Computed values

Formula	Symmetry	System	Method	Remark	Result
α-quartz SiO2	-	Al interstitial, at the global minimum of its migration energy profile	DFT-r2SCAN	a rival form or path lies close; not checked against measurements	lowest principal value of the elastic dipole tensor for q = +3, E_F = E_VBM (positive = expansive) -2.5 eV; intermediate principal double-force moment of the defect (elastic dipole, positive = expansive), charge +3, Fermi level at the top of the valence band -0.8 eV; largest principal value of the elastic dipole tensor in charge state +3 with the Fermi level at the VBM (positive for lattice expansion) 0.0 eV
monoclinic ZrO2	P21/c	B-on-Zr substitution	DFT-r2SCAN	this charge state isn't settled	μ_B in the PAW sphere at defect charge state q = +2 -0.01 Bohr magnetons
Si	Fd-3m	Nb dopant replacing Si at the Frank partial bounding an intrinsic stacking fault, Burgers vector 1/3⟨111⟩, line along ⟨110⟩, fault plane (111), core structure: 5/7 ring, with every atom fourfold, one defect per 15.4 Å of line	DFT-r2SCAN	not checked against measurements	(+1/0) transition level above the bulk valence band maximum for the defect in bulk material 0.21 eV; (0/-1) transition level above the bulk valence band maximum for the defect in bulk material 0.39 eV
cyclo[CH2CH2CHCHCH] adsorbed on Si-terminated TiSi(210) (axes b < c < a)	-	-	rev-vdW-DF2	this method missed its lab check	formation energy referenced to gas-phase CH4 and H2 4.63 eV
α-Ga2O3	R-3c	Hf on Ga's site	r²SCAN with HSE06 band edges	a further charge may be stable; this method missed its lab check	maximum stable charge state 1 e; lowest stable net charge 0.00 e
c-BN	-	Zn-on-B substitution, defect density 1e20 cm-3, +1 charge state, 2 unpaired spins, electron-phonon scattering not included	r²SCAN + T-matrix and Boltzmann transport	this method missed its lab check on dopants that give free carriers; the defect's scattering is probably a little low; leaves out scattering by the defect's spin or reorientation; rough, as its spin state depends on the k-points; sensitive to a small gap between the defect's levels	k_L (T = 300 K, boundary scattering length 20 nm) 54.2 W/m-K; k_L (T = 300 K, boundary scattering length 100 nm) 124 W/m-K; k_L (T = 300 K, boundary scattering length 1000 nm) 202 W/m-K
gaseous [InH2(OMe)]2	-	-	PBE0-D3(BJ)	-	d_In-H (central atom-ligand bond) 1.714 Å; d_In-O (central atom-ligand bond) 2.158 Å; intrinsic atomic orbital charge on the central In 0.81 e; central-atom In charge from Bader charge analysis 1.39 e; d(M···M), M = central atom 3.334 Å
anatase polymorph of TiO2 with substitution of 2 Ti by Sc and 2 O by F in every 8 formula units	-	minimum-energy configuration among those examined, no residual stress, sp. gr. C2/m, anatase parent-cell axes (a ≤ b)	r²SCAN+rVV10	this method missed its lab check	soft TO mode frequency for E ∥ a 76 cm^-1; soft-mode frequency (E ∥ b) 152 cm^-1; frequency of the soft mode polarized along c 149 cm^-1; soft-mode fraction of the ionic dielectric tensor component ε_ion,aa 0.13; fraction of the b-axis ionic permittivity due to the soft mode 0.25; soft-mode fraction of the ionic dielectric constant along c 0.18
Al3Ni2	P-3m1	Ni-on-Al antisite defect, crystallographic orbit of multiplicity 2, site-symmetry group 3m.	r²SCAN + dilute-defect thermodynamics	not checked against measurements	apparent defect formation energy at 300 °C, stoichiometric composition 2.62 eV; effective defect formation energy E_f,eff from the local Arrhenius slope of concentration at 300 °C, off-stoichiometric with 0.2 at.% excess Al 3.19 eV; effective defect formation energy E_f,eff from the local Arrhenius slope of concentration at 300 °C, off-stoichiometric with 0.2 at.% excess Ni 1.68 eV
a free-standing (-111) film of 5 cation layers cut from monoclinic (P21/c) HfO2	-	with 6 H2O taken up on each face per 44 Å² cell	r²SCAN+rVV10	not checked against measurements	Δd_1,2/d_bulk (cation layers counted from the surface, average of both surfaces) -0.1 %; Δd_2,3/d_bulk (cation layers counted from the surface, average of both surfaces) 0.1 %
a-In–Ga–Zn–O with cation ratio In:Ga:Zn = 1:3:6	-	O atom (bonded to 4 Zn; 3.40 Å from the defect) at an O vacancy (charge +2; the missing O was bonded to 1 Ga and 2 Zn; nearest metals Zn at 1.9 Å, Ga at 2.4 Å, Zn at 2.5 Å, Ga at 2.8 Å and Zn at 3.6 Å)	DFT-r2SCAN	such values missed their lab check; a learned potential made the glass	¹⁷O QCC (C_Q) -2.67 MHz; EFG tensor asymmetry 0.37
inward diffusion of C at the Al/Sc-terminated Al3Sc(111) surface	-	1.1 C atoms/nm², from its most stable site on the surface to that up to 2.15 Å deep	RPBE on rescaled rev-vdW-DF2 geometries	not checked against measurements	overall classical barrier height (ZPE excluded) 0.74 eV
InGaZnO4 with an amorphous structure	-	O atom (bonded to 1 In and 2 Ga at 1.83 to 2.24 Å), undefected host, quenched structure no. 1	DFT-r2SCAN	such values missed their lab check; a learned potential made the glass	¹⁷O QCC (C_Q) 5.63 MHz; EFG tensor asymmetry 0.26
SiHCH3 adsorbed on Si-terminated MnP-type RhSi(011) (axes b < a < c)	-	-	RPBE//rev-vdW-DF2	the same calculation in rev-vdW-DF2 missed its lab check	ΔE_f (vs. CH4(g), SiH4(g), H2(g)) -0.13 eV
In-Zn-O in the amorphous phase (In:Zn at. ratio 1:2)	-	O atom (bonded to 2 In and 1 Zn; 3.94 Å from the defect) at an O vacancy (charge +2; the missing O was bonded to 4 In; nearest metals In at 2.1 Å, In at 2.2 Å, In at 2.4 Å, In at 2.8 Å and Zn at 3.0 Å)	HSE06 on r²SCAN geometries	such values missed their lab check; a learned potential made the glass; includes a lasting rearrangement of the glass	¹⁷O QCC (C_Q) 4.95 MHz
net ALD reaction RuF5(g) + 5/2 CH3CH(CH3)OH(g) → Ru(s) + 5 HF(g) + 5/2 CH3C(CH3)O(g)	-	-	CCSD(T) with measured sublimation enthalpies	-	enthalpy of reaction at 298 K -4.59 eV
reaction AlH(CH3)2Cl* + CoCl* → Al(CH3)2Cl* + CoHCl* on the Al/Co-terminated CoAl(110) surface	-	-	r²SCAN+rVV10//rev-vdW-DF2	this method puts whole depositions too far uphill; the energy of spin polarization is rev-vdW-DF2's; the program warned about an electronic state; the slab's lower magnetic state isn't used	reaction energy with each species adsorbed separately 0.08 eV
bare W(110) surface	-	dicarbonyl(cyclopentadienyl)cobalt adsorbed, A = 1.13 nm² per cell	rev-vdW-DF2//r²SCAN+rVV10	this method missed its lab check on desorption; the adsorbed molecule has a nearly broken bond	adsorption energy of the intact molecule, negative when bound -4.52 eV
GeO2-covered Ge(110)	-	Ge atom (bonded to 1 O at 1.79 Å and 3 Ge at 2.45 to 2.46 Å; 0.9 Å into the Ge from the interface) in a stack	r²SCAN ΔSCF on HSE06 geometries	atoms' shifts narrowly missed their lab check; one small model of the interface	Ge 2p chemical shift from the average binding energy in the bulk-like region of the elemental Ge 0.41 eV
CuAu-type In0.5Ga0.5As	-	Zr-on-Ga substitution, In and Ga in alternate (001) planes (the real alloy is mostly random), charge +1, atom: As with 1 Ga at 2.49 Å, 1 Zr at 2.60 Å and 2 In at 2.66 Å, 2.6 Å from the defect	PBEsol ΔSCF on r²SCAN geometries	such values missed their lab check; one k-point can split like atoms by about 0.3 eV	As 3d core-level shift (CLS) referenced to the ideal bulk crystal 0.08 eV
the reaction Mo(C6H6)2(g) + 3 (CH3)2NNH2(g) → Mo(s) + 3 CH3NCH2(g) + 9/2 C2H4(g) + 3 HCN(g)	-	-	r²SCAN+rVV10//rev-vdW-DF2	this method missed its lab check, putting depositions too far uphill	reaction energy from total electronic energies 5.73 eV; thermodynamic driving force as ΔG of reaction at 200 °C, each gas at 1 bar -0.55 eV; thermodynamic driving force as ΔG of reaction at 300 °C, each gas at 1 bar -1.71 eV; thermodynamic driving force as ΔG of reaction at 400 °C, each gas at 1 bar -2.86 eV
Al(111) + 7.3 N/nm² (adsorbed on the bare surface)	-	reaction 1/2 N2(g) → N(surface), surface area of 0.83 nm² per cell	RPBE//r²SCAN+rVV10	r2SCAN+rVV10 missed its lab check; a rebuilt layer, which a real surface needn't reach	mean ΔE_rxn from zero up to this coverage -1.09 eV; mean energy change of the reaction on going from 4.8 nm⁻² to this coverage -1.31 eV
reaction Rh(acac)(CO)2* → Rh(CH3C(O)CHC(CH2)O)(CO)2* + H* on Rh(211)	-	acac: acetylacetonate	rev-vdW-DF2	this method puts whole depositions too far uphill	reaction energy with each species adsorbed separately -0.28 eV
amorphous Si2N2O (1.7 NH2/nm², 3.4 OH/nm², 3.4 NH/nm²)	-	reaction N-H* + SiMe3(NMe2) → N-SiMe3* + HNMe2 (SiMe3(NMe2) = (dimethylamino)trimethylsilane), 1.18 nm² slab cell, gas phase at 10 Pa	transition-state theory on r²SCAN+rVV10	this method missed its lab check on sticking probabilities; its edge-sharing tetrahedra may be unusually reactive; one patch of a glass that a learned potential made; the slab has a lower form; with estimated vibrations	log₁₀ of the net reaction rate per surface site (s⁻¹) at 150 °C, side reactions ignored -8.8; log₁₀ of the net reaction rate per surface site (s⁻¹) at 250 °C, side reactions ignored -7.6; log₁₀ of the net reaction rate per surface site (s⁻¹) at 350 °C, side reactions ignored -6.8; log₁₀ of the net reaction rate per surface site (s⁻¹) at 450 °C, side reactions ignored -6.2